First-principles data

DFT (PBEsol) run on cubic Zr-Mo compound ZrMo₂ (space group Fd3̄m, cubic), at the lattice parameters of ZrCo₂ (remark: without LO-TO splitting) finished: top zone-centre optical mode = 558 1/cm
hybrid DFT (HSE06) run on Ti4TaC5 (space group I4/m), at 5 GPa finished: calculated energy gap = 0.00 eV
DFT (r2SCAN) run on rhombohedral NbTaCr₂C₄ (niobium tantalum chromium carbide) (space group R3̄m, rhombohedral) finished: magnetic moment per atom = 0.58 Bohr magnetons per atom
DFT (LDA) run on tetragonal Y₄InS₃ (yttrium indium sulfide) (space group I4/mmm, tetragonal) finished: calculated energy gap = 0.00 eV
DFT (r2SCAN) run on orthorhombic Ru-Rh-Co compound RuRhCo (space group Pmm2, orthorhombic) finished: E_f = 0.09 eV per atom
hybrid DFT (HSE06) run on ZnCdMnNbO6 (space group P1), spins ferromagnetic (remark: doubtful: it includes the strain energy of another functional's geometry) finished: E_f = -1.96 eV per atom
SevenNet-l3i5 (machine-learned potential) run on orthorhombic Ru-Ir-Ag compound Ru₂Ir₃Ag₃ (space group Pmm2, orthorhombic) finished: min. optical phonon freq. at Γ (imag. as negative) = 47.91 1/cm
r2SCAN+D3(BJ) run on TiVPtTe6 (space group Cm) finished: average Te-site bond length (3 nearest neighbors) = 2.727 angstrom
MS-B86bl run on monoclinic C₇H₆N₂O₈ (space group C2, monoclinic) finished: calculated direct band gap = 2.674 eV
DFT (PBEsol) run on orthorhombic Ta-Nb-Ru-Co compound Ta₃NbRu₃Co (space group Amm2, orthorhombic), +4.5% shear deformation between [100] and [001] finished: energy difference ΔE with respect to the unstrained lattice = 5.455 meV/atom, shear stress = 2.593 GPa
rev-vdW-DF2 run on hexagonal Mn-Fe compound MnFe (space group P6̄m2, hexagonal), ordering with P6̄m2 symmetry, 56% of pairs unlike finished: density of states N(E) averaged over approximately E_F ± 0.2 eV = 1.265 states/eV per atom
HSE06+D3(BJ) run on tetragonal C₃H₉In (space group P4₂/n, tetragonal), at 4.5 GPa finished: m_e* = 0.77 m₀